Simulation summary

PET-OMAD-S (machine-learned potential) gives neutral antisite tantalum on the titanium sublattice in orthorhombic Ta2WTiSi4 in Pmm2, No. 25 (32-atom cell, chemical potentials of the pure elements) a defect formation energy of 0.48 eV.
PBEsol predicts that a neutral vacant nitrogen site (site 1 of 4) in monoclinic GaAl3N4 in Pm, No. 6 (32-atom cell, chemical potentials of the pure elements) has a defect formation energy of 5.49 eV.
PET-OMat-S+D3(BJ) (machine-learned potential) predicts that a neutral vacant potassium site in trigonal KZnLaH6 in P3m1, No. 156 (54-atom cell, chemical potentials of the pure elements) has a defect formation energy of 1.50 eV.
r²SCAN gives the neutral tin self-interstitial in cubic Si4Sn3Ge in P-43m, No. 215 (32-atom cell, chemical potentials of the pure elements) a defect formation energy of 3.85 eV.
PBEsol predicts that neutral antisite hafnium on the magnesium sublattice (4-fold site) in monoclinic Mg4HfZrO8 in C2/m, No. 12 (28-atom cell, chemical potentials of the pure elements) has a defect formation energy of 1.99 eV.
PBEsol gives neutral antisite antimony on the arsenic sublattice in CuPt-ordered Ga2AsSb in R3m, No. 160 (28-atom cell, chemical potentials of the pure elements) a defect formation energy of 0.28 eV.
r²SCAN gives a neutral interstitial nitrogen atom in cubic Laves phase SrPd2 in Fd-3m, No. 227 (in the palladium-rich limit, using a cell of 24 atoms) (remark: doubtful: it includes the strain energy of another functional's geometry) a defect formation energy of 1.16 eV.
PBE predicts that a neutral Ti vacancy in Hf2TiNb3N6 in P3m1 (48-atom cell, from the pure elements) has a defect formation energy of 3.44 eV.
r2SCAN+rVV10 gives a neutral vacant molybdenum site (site 3 of 3) in monoclinic WMo3S4Te4 in Pm, No. 6 (24-atom cell, chemical potentials of the pure elements) (remark: doubtful: it includes the strain energy of another functional's geometry) a defect formation energy of 4.55 eV.
PBE+D3(BJ) predicts that a neutral vacant selenium site in trigonal Hf2S3Se in P3m1, No. 156 (24-atom cell, chemical potentials of the pure elements) has a defect formation energy of 3.66 eV.
PBE+D3(BJ) gives a neutral S vacancy (site 2 of 4) in NbW3S8 in P-6m2 (36-atom cell, from the pure elements) a defect formation energy of 3.60 eV.
r²SCAN gives a neutral vacant antimony site (site 1 of 2) in monoclinic Al2AsSb in Cm, No. 8 (32-atom cell, chemical potentials of the pure elements) (remark: doubtful: it includes the strain energy of another functional's geometry) a defect formation energy of 3.87 eV.